Calculated properties

According to DFT-HSE06, monoclinic PdAgF4 (C2/c, monoclinic) has a density of states within about 0.4 eV of the Fermi level of 0.261 states/eV per atom.
At the DFT-r2SCAN level, monoclinic TlIn3Ga4C6 (Pm, monoclinic) shows a density of states within about 0.4 eV of the Fermi level of 0.059 states/eV per atom.